When the initial uptake of tetrakis(dimethylamido)hafnium after the inhibitor acetylacetone (enol) (100 Pa; a layer with a one-molecule gap in each cell wherever it stays) on adsorbate-free W(110) paired with AlN(0001) bearing one NH2 or NH3 on each surface Al atom in a 3:1 ratio (precursor gas at 10 Pa) is calculated with transition-state theory on optB88-vdW//r²SCAN+rVV10 (no better than guessing on published processes) (remark: r2SCAN+rVV10 missed its lab check on sticking probabilities; first steps on ideal surfaces, not a film's selectivity; this approach missed its lab check on selectivity; uptake on W(110) is rough), the log10 of the ratio of the uptake rate on W(110) to that on AlN at 150 °C is 3.5, the log10 of the ratio of the uptake rate on W(110) to that on AlN at 250 °C is 2.4 and the log10 of the ratio of the uptake rate on W(110) to that on AlN at 350 °C is 1.6.